Task: estimate the r2SCAN+rVV10 result for a free-standing β-Ga2O3 (010) slab (C2/m phase) with 10 cation layers (indexed on a 12.2 × 3.0 × 5.8 Å cell, with 3 HCl taken up on each face per 69 Å² cell) (remark: not checked against measurements; sensitive to the arrangement of H).
Answer: ⟨d_bond⟩ in cation layer 7 from the higher-E_vac face 1.930 Å, ⟨d_bond⟩ in cation layer 8 from the higher-E_vac face 1.930 Å, ⟨d_bond⟩ in cation layer 9 from the higher-E_vac face 1.923 Å and ⟨d_bond⟩ in cation layer 10 from the higher-E_vac face 1.966 Å

Task: estimate the r2SCAN+rVV10 result for a free-standing (110) film of 16 cation layers cut from zinc blende (F-43m) GaN (indexed on a 4.5 × 4.5 × 4.5 Å cell, bare) (remark: not checked against measurements).
Answer: average bond distance in metal layer 7 counting inward from the surface (mean of top and bottom) 1.948 Å and average bond distance in metal layer 8 counting inward from the surface (mean of top and bottom) 1.948 Å